{"formula": "Fe4Sb4Se3S", "sg": "P1", "xc": "MS-PBEl", "remark": "doubtful: it includes the strain energy of another functional's geometry", "excess enthalpy over a mechanical mixture of P21/c FeSbSe and P21/c FeSbS [meV per atom]": 6.372}